First-principles data

* Pb2ZrNbO6 in P4mm: SevenNet-l3i5 (machine-learned potential) (remark: without LO-TO splitting) highest-frequency Γ mode without LO–TO splitting 634 cm⁻¹
* WMoTe4, atomically thin sheet, biaxial strain ε∥ = +2%: r²SCAN CBM depth below vacuum 3.9 eV
* Ca3AsSb in Pmm2, under biaxial strain of -1% in the (001) plane: LAK (remark: doubtful) orientationally averaged effective hole mass (harmonic average) 1.498 m_e
* Fe2CoMn in P4/mmm: MACE-MPA-0 (machine-learned potential) lowest Γ-point phonon frequency excluding acoustic modes (imaginary reported as negative) 123.5 cm⁻¹